Computed values

Crystal & Space group & System & Method & Result \\
\hline
KNb3O5F6 & P6322 & - & r²SCANh & theoretical direct band gap 4.65 eV; ρ$_{calc}$ 3.29 g/cm^3 \\
winstanleyite (TiTe$_3$O$_8$) & - & - & HSE06+D3 & theoretical band gap 4.1 eV \\
CHOF3 & Cmc21 & - & the Bethe-Salpeter equation for an X-ray absorption spectrum (on r²SCAN's bands) & Bethe–Salpeter C 1s photoabsorption cross section at the lowest-energy peak 23.2 Mb \\
FePS$_3$ & C2/m & - & r²SCAN+rVV10 & μ$_{0M}$ 0.00 T; energy change from FM to the most stable non-FM ordering -17 meV per magnetic atom \\
MgCd$_2$S$_3$ & Cmc2$_1$ & - & r2SCAN & ρ$_{calc}$ 3.91 g/cm^3; decomposition energy (negative if stable) 8 meV per atom; cohesive energy E$_c$ 3.21 eV atom⁻¹ \\
RbCu$_2$VTe$_4$ & Ama2 & temperature: 600, bands: hse06, doping: 19 & r²SCAN's bands fitted to HSE06's (with spin-orbit coupling) & HSE06+SOC band gap of the bands used (negative for band overlap) 1.08 eV \\
CaV4O10 & Pmm2 & - & r²SCAN+DMFT at 600 K with no U on the anions, paramagnetic, at long wavelengths & static electronic refractive index (DFT+DMFT) 2.24 \\
TlNbO$_2$F$_2$ & P31m & - & r2SCAN & optical dielectric constant calculated with r2SCAN 3.72 \\